Calculated properties

β-sodium disulfide (P6₃/mmc, No. 194), (0001) in-plane biaxial strain of +3% by HSE06@PBE => computed band gap Eg 2.4 eV
LaAgOSe (P3m1), on the lattice of LaAgOTe by WC => computed band gap Eg 0.0 eV
ordered In₀.₅Ga₀.₅P₀.₅As₀.₅ (Pm, No. 6) by r2SCAN meta-GGA => computed direct band gap 0.707 eV
TiSnS4 (P-3m1), on the lattice of HfSnS4 by DFT-LDA => reciprocal of the direction-averaged inverse hole effective mass 0.832 m_0
half-Heusler PtHfGe by r2SCAN meta-GGA => computed band gap Eg 1.3 eV
PtIrSi₂ (Pmn2₁, No. 31) by MACE-MPA-0 (machine-learned potential) => B0 213 GPa
CsCl-type RuV, (001) in-plane biaxial strain of +2% by DFT (PBE) => average DOS within approximately ±0.2 eV of the Fermi level 1.688 states/eV per atom, Fermi-surface average of vF 2.818 10⁵ m/s, energy relative to the unstrained structure 8.942 meV/atom, mean biaxial stress (tension positive) 4.705 GPa
Ti₂CO (R3̄m, No. 166) by DFT (PBEsol) => average DOS within approximately ±0.2 eV of the Fermi level 0.436 states/eV per atom, Fermi-surface average of vF 4.490 10⁵ m/s
In₂NaSr (Fm3̄m, No. 225), under uniaxial strain of -0.8% in the [110] direction by DFT (PBE) => frequency of the lowest Γ-point optical mode (negative values denote imaginary frequencies) 54.61 cm-1
NbSeTe (R3m, No. 160) by PBE+D3(BJ) => electronic DOS g(EF) 0.921 states/eV per atom, Fermi-surface average of vF 2.780 10⁵ m/s
ZrSc₂CaO₆ (P2₁/c, No. 14) by DFT (PBEsol) => volume 13 A^3/atom
Ti₃C₂ MXene (P6₃/mmc, No. 194) by DFT (PBEsol) (remark: doubtful: it includes the strain energy of another functional's geometry) => formation energy -0.8 eV atom⁻¹
Ga5AlP5As (Cm), +1% biaxial strain in the (001) plane by DFT-LDA => volume 21 A^3/atom
AgH2N (P42/ncm) by MACE-MPA-0+D3(BJ) (machine-learned potential) => formation energy 0.1 eV atom⁻¹
ordered Mg₀.₅Zn₀.₅GeO₃ (Cm, No. 8) by MACE-MPA-0 (machine-learned potential) => B0 112 GPa
CoTiGe (P6̄2m, No. 189) by RPBE => max. atomic spin moment ms 0.226 Bohr magnetons
In2Te3, sheet, on the lattice of Sb2Te3 by PBE+D3 => ionization potential 4.7 eV
Ti₂PbCaO₆ (Amm2, No. 38) by MACE-MPA-0 (machine-learned potential) => volume 13 A^3/atom
Hf2Zr4CP5 (P3m1) by SevenNet-0 (machine-learned potential) => volume 17 A^3/atom
NiPd₂IrSi₄ (Pm, No. 6) by DFT (PBEsol) => formation energy -0.6 eV atom⁻¹
Zn3Sb2 (Pn-3m) by r2SCAN meta-GGA => volume 25 A^3/atom
Fe₃Mn₃HfGe₆ (P2, No. 3), under uniaxial strain of +2% in the [100] direction by DFT (PBEsol) => computed band gap Eg 0.0 eV
TaNbN2 (Imm2) by BLYP => computed direct band gap 0.712 eV
KLi6BiO6 (R-3m), +1.5% uniaxial strain along [1-100] by HSE06@PBE => computed direct band gap 3.010 eV